crystal & symmetry & system & theory & remark & isotropic ⁶⁹Ga hyperfine coupling a [MHz] & axial ⁶⁹Ga hyperfine coupling b (A∥ = a + 2b) [MHz] \\
\hline
gallium nitride & - & interstitial Au atom, charge 0, spin 1/2, about C1 symmetry, nucleus: Ga with 4 N at 1.93 to 1.96 Å, 3.46 Å from the atom with the most spin & PBEsol on HSE06 geometries & the isotropic part lacks core polarization & 119 & 4.36 \\
beta-gallium oxide & - & oxygen divacancy (v_O–v_O), charge +1, spin 1/2, on the O site with 3 Ga at a mean 1.91 Å and the O site with 3 Ga at a mean 1.87 Å, about C1 symmetry, nucleus: Ga with 5 O at 1.90 to 2.03 Å, 3.57 Å from the atom with the most spin & HSE06 & this charge is never the stable one; the isotropic part lacks core polarization & 183 & 11.4 \\
zinc-blende GaAs & F-43m & Sn on Ga's site next to a vacancy of As, charge +1, spin 1/2, about Cs symmetry, nucleus: Ga with 4 As at 2.45 to 2.46 Å, 7.85 Å from the atom with the most spin & HSE06 & this charge is never the stable one; the isotropic part lacks core polarization & 95.0 & 5.87 \\